Within PET-MAD-S 1.6 (machine-learned potential), BaMgF2Cl2 in Cm is found to have a lowest optical phonon frequency at Γ (imaginary shown as negative) of 53.15 cm⁻¹. InGa3Se4 in P3m1 was studied in r2SCAN+D3(BJ) (remark: doubtful: it includes the strain energy of another functional's geometry), where its E_f equals -0.7 eV atom⁻¹. Nb2Mo2CN3 in P2/m (uniaxially strained by +2% along [010]) was studied in GGA-PBE, where its a equals 5.097 Å, its b lattice parameter equals 3.019 Å, its unit-cell parameter c equals 5.487 Å, its density ρ equals 8.491 g/cm3, its mean NN distance equals 2.182 Å and its shortest C–neighbor distance in the first coordination shell equals 2.180 Å. Within MACE-MPA-0 (machine-learned potential), NbZrGe2O8 in P-4m2 is found to have an average volume per atom of 11 A^3/atom. Within GGA-PBE, WVF6Cl2 in Fm-3m is found to have an E_f of -1.7 eV atom⁻¹. YRe2SiC in Cmcm was studied in r²SCAN, where its electronic DOS in a window of about ±0.2 eV centered on the Fermi energy equals 0.425 states/eV per atom. Within HSE, Al3PAsSb in P3m1 (using the Ga3PAsSb cell parameters) is found to have a calculated VBM–CBM gap of 1.1 eV. Within GGA-PBEsol, HfTa2W4N7 in C2/m (remark: doubtful: it includes the strain energy of another functional's geometry) is found to have an E_f of -0.7 eV atom⁻¹. CrMoO6 in P21/m (-1.5% biaxial strain in the (001) plane) was studied in AM05, where its electron effective mass m* equals 1.31 mₑ. Within PET-MAD-S 1.6 (machine-learned potential), TaTi4C5 in R-3m ((0001) biaxial strain, ε = -1.5%) is found to have an average volume per atom of 10 A^3/atom. MgCdNiO3 in Cmcm was studied in WC, where its magnetic moment equals 0.3 μ_B/atom. Mg3Zn3S5Se in P3m1 was studied in revPBE (remark: doubtful: it includes the strain energy of another functional's geometry), where its E_f equals -1.1 eV atom⁻¹. ordered Ga0.5Al0.5P0.75As0.25 in Amm2 (uniaxially strained by -1.2% along [010]) was studied in PBEsol+D3, where its average volume per atom equals 21 A^3/atom. VBi2CrO6 in C2/c was studied in r²SCAN, where its largest local spin magnetic moment μ_spin equals 2.890 μ_B. Within GGA-PBEsol, Pt4Pd2GeSi2 in Immm is found to have a calculated VBM–CBM gap of 0.0 eV. Within GGA-PBE, BaSrZrPbO6 in F-43m is found to have an average volume per atom of 16 A^3/atom. Within GGA-PBEsol, NaLaSi4 in Pmmm is found to have an E_f of -0.3 eV atom⁻¹. Co2OS in R3m was studied in GGA-PBE, where its magnetic moment equals 0.0 μ_B/atom. Within rSCAN, ZnAl2O4 spinel ((001) biaxial strain, ε = +2.4%) is found to have an electron effective mass m* of 0.36 mₑ. When BaTiO3 (P4mm) is measured, the electron mass is 6.5 m_e (n-type). rhombohedral BaTiO3 ((0001) biaxial strain, ε = +2%) was studied in AM05, where its electron effective mass m* equals 2.04 mₑ. Within PBE0@PBE, ordered AlIn0.5Ga0.5O3 in P-3m1 (uniaxially strained by +0.75% along [0001]) is found to have a calculated min. direct gap of 5.403 eV. Within GGA-PBEsol, W3MoSi8 in P2/m (+0.8% uniaxial strain along [001]) is found to have an a of 4.511 Å, a b lattice parameter of 4.524 Å, a unit-cell parameter c of 7.899 Å, a density ρ of 8.983 g/cm3, a mean NN distance of 2.592 Å and a shortest W–neighbor distance in the first coordination shell of 2.606 Å. Within GGA-PBE, a sheet of CrCl3 is found to have an EA of 4.9 eV. Within GGA-PBE, CsCdBr3 in P63/mmc (uniaxially strained by -1% along [11-20]) is found to have an average Poisson strain of 0.226 %. α-CsSnBr3 (uniaxially strained by -2% along [110]) was studied in GGA-PBE, where its electron effective mass m* equals 0.14 mₑ. Within GGA-PBE, CoCu in P4/nmm is found to have an electronic DOS in a window of about ±0.2 eV centered on the Fermi energy of 0.863 states/eV per atom, an average band velocity magnitude at EF of 3.434 10⁵ m/s, a spin polarization near the Fermi level of -60.29 % and a largest local spin magnetic moment μ_spin of 1.529 μ_B. BaSb2O6 in P-31m (using the SrSb2O6 cell parameters) was studied in PBE0@PBE, where its calculated VBM–CBM gap equals 5.4 eV. Ba2S3 in I41md (uniaxially strained by +4.5% along [001]) was studied in GLLB-SC, where its hole conductivity effective mass (directional harmonic mean) equals 1.556 mₑ. Within LDA, CoAgAl2 in P4/mmm (AFM, alternating (110) planes) is found to have a magnetic moment of 0.0 μ_B/atom. Within GGA-PBEsol, Mg3Zn3W2N8 in Pm (-1.5% biaxial strain in the (001) plane) is found to have an a of 5.188 Å, a b lattice parameter of 6.523 Å, a unit-cell parameter c of 5.804 Å, a density ρ of 6.330 g/cm3, a mean NN distance of 1.930 Å and a shortest Mg–neighbor distance in the first coordination shell of 2.040 Å. W2MoO9 in P-3m1 was studied in revPBE, where its calculated VBM–CBM gap equals 0.4 eV. Within GGA-PBEsol, InGe in Pm-3m (remark: without LO-TO splitting) is found to have a maximum zone-center phonon frequency (no LO-TO splitting) of 103 cm⁻¹.